Crystal	Symmetry	Method	Remark	Result
Ag₃SbTe₄	Pmn2₁	r²SCAN+rVV10	-	rigidity modulus 11.2 GPa; modulus of elasticity in tension 30.9 GPa; ν 0.38; density 6.12 g cm⁻³; modulus of hydrostatic compression 41.8 GPa; universal elastic anisotropy index 0.42
La₃AsPO	P2₁/m	r²SCAN+rVV10	-	average Bader charge of La 1.67 e; average Bader charge of As -1.83 e; average Bader charge of P -1.81 e; average Bader charge of O -1.36 e
HgCd₂O₂Cl₂	C2/m	r2SCAN	-	Vzz at the Cd nucleus 4.71 ×10²¹ V/m²; EFG asymmetry parameter η at the Cd site 0.32; Vzz at the O nucleus 10.5 ×10²¹ V/m²; EFG asymmetry parameter η at the O site 0.20; O NQCC (absolute value) 6.51 MHz; highest NQR transition frequency for O 1.94 MHz
CuSe₆F₂	P1̄	r²SCAN+rVV10 shifted to the HSE06 gap	-	static refractive index n(0) 2.64; clamped-ion dielectric permittivity ε(∞) 6.99; index of refraction at 589 nm 2.96; optical anisotropy Δn in the long-wavelength limit 0.859; birefringence at 589 nm 1.471; absorption threshold for vertical transitions at α = 1 μm⁻¹ 1.71 eV
RbCr₃O₅	C2/m	r²SCAN+U	-	number of 4p electrons per rubidium atom in filled states 5.9; band center ε_4p − E_VBM of occupied Rb states -10.46 eV; number of 3d electrons per chromium atom in filled states 4.1; band center ε_3d − E_VBM of occupied Cr states -2.48 eV; number of 2p electrons per oxygen atom in filled states 5.0; band center ε_2p − E_VBM of occupied O states -3.68 eV
C12H12N2O2	C2/c	r²SCAN+rVV10	-	N NQCC (absolute value) 1.67 MHz; highest NQR transition frequency for N 1.38 MHz
C14H12ClNO3S	P-1	r²SCAN+rVV10	-	conduction-band effective mass at 16° from [110] 3.5 m_0; conduction-band effective mass at 10° from [11̄0] 10 m_0
Li₆NClF₂	C2/m	r2SCAN	-	non-SOC r2SCAN band gap 2.34 eV
Ca₂YZn	P4mm	r2SCAN	-	Bader volume averaged over Ca sites 22.7 Å3; Bader volume averaged over Y sites 38.2 Å3; Bader volume averaged over Zn sites 43.2 Å3
VGe	Cmcm	r2SCAN	-	E_form -0.2 eV per atom
La₂PtCu	Amm2	r2SCAN	-	imaginary dielectric function ε2 (interband only) at 0.5 eV 69; imaginary dielectric function ε2 (interband only) at 0.75 eV 40; imaginary dielectric function ε2 (interband only) at 1 eV 29; imaginary dielectric function ε2 (interband only) at 1.25 eV 21; imaginary dielectric function ε2 (interband only) at 1.5 eV 16; imaginary dielectric function ε2 (interband only) at 2 eV 11
NdMn₄Al₈	I4/mmm	r2SCAN	4f moments left out	log-log slope of magnetic moment versus volume 1.33; modulus of hydrostatic compression 92.1 GPa
SrCaCuZn	R3m	r²SCAN+rVV10	-	electronic DOS at the Fermi energy 0.63 per eV per atom
HfTi₂Ni₉	P4/mmm	r2SCAN	-	reflectivity at 450 nm 66 %; reflectivity at 550 nm 65 %; reflectivity at 633 nm 68 %; reflectivity at 650 nm 67 %
BaSr₂(BO₃)₂	C2/m	HSE06	-	computed direct band gap 4.68 eV; computed band gap with SOC 4.69 eV
K3Ce3MgSe8	R-3m	r²SCAN+rVV10	-	E_form -1.8 eV per atom
Ta₂Fe₅AlB₂	P4/mbm	r2SCAN	-	number of 5d electrons per tantalum atom in filled states 3.9; EF-referenced center of mass of the occupied Ta 5d partial DOS -3.08 eV; number of 3d electrons per iron atom in filled states 7.0; EF-referenced center of mass of the occupied Fe 3d partial DOS -1.89 eV; number of 3p electrons per aluminum atom in filled states 2.4; EF-referenced center of mass of the occupied Al 3p partial DOS -3.53 eV
Ta₂GaC	R3̄m	r2SCAN	-	computed electronic band gap 0.0 eV
La₄Pt₂Au	I4₁/amd	r2SCAN	-	lightness (L*) 81; a* -2; colour coordinate b* 17; colour coordinate C* (CIELAB) 18
GaSn₂Bi	P4/mmm	r²SCAN+rVV10	-	stiffness coefficient c11 56.1 GPa; stiffness coefficient c12 48.4 GPa; stiffness coefficient c13 51.0 GPa; stiffness coefficient c33 58.4 GPa; stiffness coefficient c44 13.5 GPa; stiffness coefficient c66 20.2 GPa
PbPuBr₆	C2/m	r²SCAN+rVV10	-	Js 0.16 T
BaSrCd₂O₂S₂	P3m1	r²SCAN shifted to the HSE06 gap	-	ordinary refractive index at 589 nm 2.23; refractive index along the c axis at 589 nm 2.11
C₁₅H₁₃Cl₄N₃Zn	Imm2	r²SCAN+rVV10	-	pressure derivative of the band gap -163 meV/GPa; computed ∂Eg/∂(ln V) 2.30 eV; computed direct band gap deformation potential ∂Eg,dir/∂ln V 2.30 eV; modulus of hydrostatic compression 14.1 GPa
Mn2PdPt	I4/mmm	r2SCAN	-	E_form -0.7 eV per atom